crystal, space group, theory, result, experiment
V₄Nb₄SrBa₇O₂₄, I-42m, HSE06 hybrid DFT, density 6.39 g/cm3; energy relative to competing phases 1 meV per atom, -
Pb₂Lu, I4/mmm, r2SCAN meta-GGA, density 11.68 g/cm3; energy relative to competing phases 164 meV per atom; cohesive energy (E_coh) 3.51 eV/atom; DOS at EF 0.86 per eV per atom, -
TlMg₈, I4/mmm, r2SCAN meta-GGA, density 3.27 g/cm3; energy relative to competing phases 12 meV per atom; cohesive energy (E_coh) 1.76 eV/atom; DOS at EF 0.37 per eV per atom, -
WHfLi₂O₆, R3, r2SCAN meta-GGA, density 7.39 g/cm3; energy relative to competing phases 41 meV per atom; cohesive energy (E_coh) 6.25 eV/atom, -
LiBi, P4/mmm, r2SCAN meta-GGA, density 7.50 g/cm3; energy relative to competing phases 17 meV per atom; cohesive energy (E_coh) 2.33 eV/atom; DOS at EF 0.31 per eV per atom, "density 7.43 g/cm³ (tetragonal, X-ray)"
Al₂Mo, C2/c, r2SCAN meta-GGA, density 5.51 g/cm3; cohesive energy (E_coh) 4.51 eV/atom; DOS at EF 0.524 per eV per atom, -
MgTe₂O₅, Pbcn, r2SCAN meta-GGA, density 5.11 g/cm3; energy relative to competing phases 10 meV per atom; cohesive energy (E_coh) 4.16 eV/atom, -
LuY15Ge16O56, R-3m, r2SCAN meta-GGA, density 6.09 g/cm3; energy relative to competing phases 0 meV per atom; cohesive energy (E_coh) 6.12 eV/atom, -
SnPt₂Te₃, P-3m1, r²SCAN+rVV10, density 10.03 g/cm3; energy relative to competing phases 77 meV per atom; cohesive energy (E_coh) 4.30 eV/atom; DOS at EF 0.40 per eV per atom, -
GeW₁₇Se₃₆, P-6m2, r²SCAN+rVV10, density 8.90 g/cm3; energy relative to competing phases 59 meV per atom; cohesive energy (E_coh) 5.06 eV/atom, -
CaKAs, P4/nmm, r²SCAN+rVV10, density 2.60 g/cm3; energy relative to competing phases -60 meV per atom; cohesive energy (E_coh) 3.10 eV/atom, -
YSeS, Immm, r2SCAN meta-GGA, density 4.61 g/cm3; energy relative to competing phases 16 meV per atom; cohesive energy (E_coh) 5.13 eV/atom, -